Calculated properties

- wet-etch step in which HF and H₃O⁺ in water jointly break the Si-O bond of the SiO₂ cluster model Si(OH)₂F-OSiH₃, 3 additional explicit water molecules, 1 M preassociated etchant, associative pathway: LC-ωPBE-D3(BJ)/SMD//B3LYP-D4 (remark: this method missed its lab check) ΔG(separated reactants → reactant complex) at 25 °C 25.5 kJ mol⁻¹, G_rel of the Si–F bond-forming, H-transfer transition state TS1 (25 °C, zero at separated reactants) 59.1 kJ mol⁻¹, G_rel of the 1st intermediate (adduct, T = 25 °C, referenced to separated reactants) 37.5 kJ mol⁻¹, Gibbs energy ΔG of the 2nd intermediate (addition complex) relative to the infinitely separated reactants at 25 °C 33.2 kJ mol⁻¹, Gibbs free energy of TS3 (Si-O bond cleavage) relative to the separated reactants at 25 °C 47.1 kJ mol⁻¹, ΔG of the product complex vs. separated reactants (25 °C) 26.4 kJ mol⁻¹
- single Ti atom on suspended pristine single-layer h-BN, 4% biaxial tension applied: r²SCAN+rVV10 (remark: not checked against measurements; assumes that the spin changes freely) penetration barrier through the sheet from the landing site 3.21 eV
- 4H-SiC in P63mc, interstitial C next to interstitial F, 4H polytype, charge -2, spin 1/2, about Cs symmetry, nucleus: Si with 4 C at 1.80 to 1.93 Å and 1 F at 1.91 Å, 1.8 Å from the atom with the most spin, mean of 2 alike: PBEsol on HSE06 geometries N↑ − N↓ in the atom's Voronoi cell 0.033 electrons
- the gas-phase reaction GeEtCl3 → GeEtCl2 + Cl: a collision-limit estimate on PBE0-D3(BJ) (remark: not checked against measurements) maximum possible log10 k∞ at 200 °C, k∞ in s⁻¹ -25.4, maximum possible log10 k∞ at 300 °C, k∞ in s⁻¹ -18.0, maximum possible log10 k∞ at 400 °C, k∞ in s⁻¹ -12.8